First-principles data

| Compound | Symmetry | System | Method | Remark | Isotropic average of the electron mobility at room temperature [cm²/Vs] | Average electron mobility μe parallel to the strain plane at room temperature [cm²/Vs] | Electron mobility μ⊥ (perpendicular to the strained plane, T = 300 K) [cm²/Vs] | Direction-averaged hole drift mobility at room temperature [cm²/Vs] | Average hole mobility in the strained plane at room temperature [cm²/Vs] | p-type carrier mobility at room temperature, perpendicular to the plane of applied strain [cm²/Vs] |
|---|---|---|---|---|---|---|---|---|---|---|
| MgTe | No. 166 | (0001)-plane biaxial strain: +1% | PBEsol on HSE06 bands + spin-orbit coupling | doubtful | 97.61 | 115.0 | 62.80 | 64.90 | 35.21 | 124.3 |